Computed values

compound, space group, functional, result, expt.
Lu3Ta2O9(OH), P21/c, r2SCANh, volume per atom 11.7 Å^3/atom, -
KBrO3, R3m, r2SCAN, mass density 3.28 g/cm³; energy relative to competing phases 140 meV per atom, "density 3.27 g/cm³ (hexagonal, 298 K)"